First-principles data

Compound & Case & Theory & Remark & Result \\
\hline
polar orthorhombic (Pca21) Hf0.25Zr0.75O2 with Ti on 6.25% of the cation sites & stress-free, one quasi-random Zr23Hf7Ti2O64 cell, uniform polarization reversal with oxygen crossing the cation planes, through Pbcm & r²SCAN & not checked against measurements & ferroelectric switching barrier 139.4 meV per formula unit; energy of the polarization-reversed state with respect to the starting state, for a fixed dopant arrangement 0.4 meV per formula unit; switched charge density along c divided by two (P$_s$) 70.8 μC/cm2 \\
zinc-doped wurtzite BeO (4.17% of cation sites) & fully relaxed, one Be$_{46}$Zn$_2$O$_{48}$ SQS, uniform switching through the layered hexagonal (P6_3/mmc) structure & HSE06 on r²SCAN+rVV10 geometries & not checked against measurements & ferroelectric switching barrier 255.9 meV per formula unit \\